First-principles data

- KYPtSn (F4̄3m): r2SCAN meta-GGA calculated density 8.28 g cm⁻³, formation energy with respect to competing phases 406 meV per atom, cohesive energy 3.95 eV atom⁻¹
- Cu4NbS4Cl (C2): r²SCAN+rVV10 calculated density 4.32 g cm⁻³, formation energy with respect to competing phases -4 meV per atom, cohesive energy 4.38 eV atom⁻¹